sudovikovite (platinum(IV) selenide) / r2SCAN+D3(BJ) / lattice parameter a 3.730 Å / c-axis lattice parameter 5.234 Å; vs experiment: a = 3.72, c = 5.06 Å (CdI2 type (C6))
tantalum niobium carbide (TaNbC2) (No. 157), neutral tantalum self-interstitial, periodic cell with 36 atoms / DFT (PBEsol) / near-Fermi-level density of states (DOS, window half-width ≈ 0.4 eV) 0.472 states/eV per atom
titanium nickel phosphide (Ti5Ni4P4) (No. 2), cobalt incorporated on the nickel sublattice, sublattice concentration 1/8 / DFT (PBEsol) (remark: doubtful: it relaxed to a cell whose proportions differ from the given one's by over 8%) / near-Fermi-level density of states (DOS, window half-width ≈ 0.4 eV) 0.697 states/eV per atom
Ti-W compound Ti3W4 (No. 42) / hybrid DFT (HSE06) / calculated bandgap energy 0.00 eV
copper indium hafnium oxide (CuInHfO4) (No. 26), neutral oxygen-site vacancy (next to 2 Cu and 1 Hf), 28-atom cell, chemical potentials of the pure elements / DFT (r2SCAN) / defect formation energy 3.74 eV
GaAl3AsSb3 (No. 38), neutral interstitial hydrogen, periodic cell with 32 atoms / hybrid DFT (HSE06) / calculated largest energy gap near the Fermi level 0.325 eV / calculated HOMO-LUMO gap 0.000 eV
Zn4SnGe3N8 (P1) / hybrid DFT (HSE06) / calculated bandgap energy 2.65 eV
U-Fe-Pt-Ga compound U3FePt2Ga3 (No. 174) / DFT (LDA) / formation energy from the elements -0.44 eV/atom
magnesium mercury zinc telluride (MgHgZn2Te4) (No. 156) / hybrid DFT (HSE06) / calculated largest energy gap near the Fermi level 1.307 eV / calculated HOMO-LUMO gap 1.307 eV
uranium iron silicide (UFe2Si2) (No. 139) / DFT (PBEsol) / near-Fermi-level density of states (DOS, window half-width ≈ 0.4 eV) 1.240 states/eV per atom / spin polarization around the Fermi energy 12.61 % / maximum atom-resolved spin moment 0.413 μB
calcium lanthanum oxide (CaLa2O4) (No. 227), sulfur incorporated on the oxygen sublattice, sublattice concentration 1/32 / DFT (r2SCAN) (remark: doubtful) / substitution energy E_sub 2.11 eV
Ti4MnIr, (110) film, about 8 Å thick, with Cu for the outermost Ir / HISS / near-Fermi-level density of states (DOS, window half-width ≈ 0.2 eV) 0.514 states/eV per atom
Ni2PtAgCu4 (Pmm2) / EAM (force field) / shear modulus (VRH average) 35.95 GPa / Hill Young's modulus EH 97.19 GPa / frequency of the highest optical mode at Γ in the computed cell 271.9 cm⁻¹ / E_mix (ref. Ni3AgCu4 and Pt3AgCu4, both Pmm2) -12.06 meV per atom / Hill-averaged Poisson ratio 0.352 / longitudinal sound speed in the polycrystalline material 3.751 km/s
uranium rhenium boride (UReB4) (No. 65), (010) slab, 4.6 Å thick / N12 / vacuum work function 2.96 eV
cesium zinc arsenide (Cs4ZnAs2) (No. 166), (11-20) slab, 6.2 Å thick / optB88-vdW / IP 1.22 eV
CaCu4Si3 (P4/mmm), neutral Ca vacancy, 32-atom cell / DFT (PBEsol) / near-Fermi-level density of states (DOS, window half-width ≈ 0.4 eV) 0.394 states/eV per atom